DFT results

Formula; Space group; System; Functional; c [Å]; Theoretical density [g/cm^3]; Average nearest-neighbor distance [Å]; Shortest center-to-vertex distance in the Pt coordination polyhedron [Å]; Maximum first-shell bond length around platinum [Å]; Strain averaged over the two transverse directions [%]
ZrPtGa; P63/mmc; +0.75% uniaxial strain along [11-20]; DFT (r2SCAN); 5.984; 11.45; 2.701; 2.568; 2.582; -0.262